a-InZnO (In:Zn = 2:1), O atom (bonded to 3 In; to 4 In without the defect; 2.61 Å from the defect) at an O vacancy (charge +2; the missing O was bonded to 4 In; nearest metals In at 2.3 Å, In at 2.4 Å, In at 2.5 Å, In at 2.8 Å and Zn at 3.4 Å)
functional: r²SCAN
remark: not checked against measurements; a learned potential made the glass; without the cell's charged background, about 0.2 eV higher per unit of positive charge; with the core hole its sign may differ
O 1s binding energy shift in the initial-state approximation, relative to the O mean in the pristine film: -0.53 eV
O 1s BE shift (initial state only, same atom, defective minus pristine): 0.06 eV

amorphous InGaZnO4 of low density (5.53 g/cm³), O atom (bonded to 1 In and 2 Ga; to 1 In, 2 Ga and 1 Zn without the defect; 3.14 Å from the defect) at an O vacancy (charge 0; the missing O was bonded to 2 In and 2 Ga; nearest metals Ga at 1.8 Å, In at 1.9 Å, Ga at 2.4 Å, In at 2.6 Å and Ga at 3.4 Å)
functional: r²SCAN
remark: not checked against measurements; a learned potential made the glass; with the core hole its sign may differ
O 1s binding energy shift in the initial-state approximation, relative to the O mean in the pristine film: -0.61 eV
O 1s BE shift (initial state only, same atom, defective minus pristine): -0.19 eV

amorphous In-Ga oxide (In:Ga = 1:5), O atom (bonded to 1 In and 2 Ga; 2.91 Å from the defect) at an O vacancy (charge +2; the missing O was bonded to 1 In and 2 Ga; nearest metals Ga at 2.1 Å, In at 2.3 Å, Ga at 3.1 Å, Ga at 3.5 Å and In at 3.6 Å)
functional: r²SCAN
remark: not checked against measurements; a learned potential made the glass; without the cell's charged background, about 0.2 eV higher per unit of positive charge; with the core hole its sign may differ
O 1s binding energy shift in the initial-state approximation, relative to the O mean in the pristine film: 0.35 eV
O 1s BE shift (initial state only, same atom, defective minus pristine): 0.24 eV

amorphous In-Ga-Zn oxide (In:Ga:Zn = 1:2:1), O atom (bonded to 2 Ga and 1 Zn; 2.74 Å from the defect) at an O vacancy (charge 0; the missing O was bonded to 2 Ga and 1 Zn; nearest metals Ga at 1.6 Å, Ga at 1.9 Å, Zn at 2.6 Å, Ga at 3.0 Å and Ga at 3.1 Å)
functional: r²SCAN
remark: not checked against measurements; a learned potential made the glass; with the core hole its sign may differ
O 1s binding energy shift in the initial-state approximation, relative to the O mean in the pristine film: 0.43 eV
O 1s BE shift (initial state only, same atom, defective minus pristine): 0.35 eV